First-principles data

When holes in LaCaSrSbO6 [Pc] is calculated with HSE06 + spin-orbit coupling (remark: The holes are so heavy that they may hop rather than move in bands, which the calculation assumes), the 900 K Seebeck coefficient when doped to 1e+18 carriers per cubic centimeter is 852 uV/K, the 900 K Seebeck coefficient when doped to 1e+19 carriers per cubic centimeter is 654 uV/K, the 900 K Seebeck coefficient when doped to 1e+20 carriers per cubic centimeter is 456 uV/K and the 900 K Seebeck coefficient when doped to 1e+21 carriers per cubic centimeter is 258 uV/K. We ran r²SCAN+U on BaMn2(PO4)2 [R-3] (at 600 K) and found that its lattice contribution to the thermal conductivity parallel to a is 1.6 W m⁻¹ K⁻¹, its lattice contribution to the b-axis thermal conductivity is 1.6 W m⁻¹ K⁻¹ and its lattice thermal conductivity along the c axis is 1.0 W m⁻¹ K⁻¹. When Ag5F7 [P-1] is calculated with DFT-HSE06, the ion-clamped dielectric constant is 7.77, the refractive index (RI) is 2.79, the optical anisotropy Δn is 2.277, the electronic zero-frequency reflectivity R(0) is 0.223 and the αe is 28.6 Å³ per formula unit. We ran r²SCAN+rVV10 and r²SCAN on AlBiBa2S5 [Cmc21] (remark: signs depend on the cell's orientation) and found that its piezoelectric matrix element d15 (strain-charge form) is 8.8 pC/N, its piezoelectric matrix element d24 (strain-charge form) is -3.1 pC/N, its piezoelectric matrix element d31 (strain-charge form) is 0.6 pC/N, its piezoelectric matrix element d32 (strain-charge form) is 6.1 pC/N and its piezoelectric matrix element d33 (strain-charge form) is -4.6 pC/N. When Cu4ZnFeGe2S8 [Amm2] is calculated with r²SCAN and HSE06, the ion-clamped dielectric constant is 6.94, the ionic part of the relative permittivity is 1.87, the refractive index (RI) is 2.63, the optical anisotropy Δn is 0.077, the electronic zero-frequency reflectivity R(0) is 0.202 and the αe is 46.8 Å³ per formula unit. When KNaMg2Si4O10F2 [C2/m] (at 600 K) is calculated with DFT-r2SCAN, the v_median of heat carriers along the axis of largest κ is 3.4 km s⁻¹ and the κ-weighted median phonon lifetime for transport along the most conductive direction is 0.85 ps. We ran r²SCAN+rVV10 on pyrite-type MgTe2 [Pa-3] (T = 600 K) and found that its Λ_median of heat-carrying phonons is 14 nm, its κ-weighted median phonon speed is 1.3 km s⁻¹ and its median heat-carrier lifetime is 12 ps. When PtCdF6 [R-3] is calculated with DFT-r2SCAN, the F_vib including zero-point energy at 50 K is 52 meV atom⁻¹, the F_vib including zero-point energy at 100 K is 49 meV atom⁻¹, the F_vib including zero-point energy at 200 K is 34 meV atom⁻¹, the F_vib including zero-point energy at 298 K is 11 meV atom⁻¹, the F_vib including zero-point energy at 600 K is -99 meV atom⁻¹ and the F_vib including zero-point energy at 1000 K is -302 meV atom⁻¹. When holes in Ta3N5 [Cmcm] is calculated with r²SCAN + spin-orbit coupling, the max. power factor/τ (T = 300 K) is 10 ×10¹⁰ W/(m K² s), the max. power factor/τ (T = 600 K) is 26 ×10¹⁰ W/(m K² s) and the max. power factor/τ (T = 900 K) is 38 ×10¹⁰ W/(m K² s). We ran r²SCAN + spin-orbit coupling on n-type carriers in Rb3SiF7 [P4/mbm] and found that its 600 K Seebeck coefficient when doped to 1e+18 carriers per cubic centimeter is -493 uV/K, its 600 K Seebeck coefficient when doped to 1e+19 carriers per cubic centimeter is -297 uV/K and its 600 K Seebeck coefficient when doped to 1e+20 carriers per cubic centimeter is -123 uV/K. When Mg4B2S6O25 [P-3] (T = 600 K) is calculated with DFT-r2SCAN, the phonon frequency below which 50% of the heat is carried is 57 cm-1 and the phonon frequency below which 90% of the heat is carried is 190 cm-1. When In11Sr3 [Immm] is calculated with DFT-r2SCAN, the per-axis rms displacement of Sr atoms from equilibrium at 298 K is 0.129 Å and the per-axis rms displacement of In atoms from equilibrium at 298 K is 0.141 Å.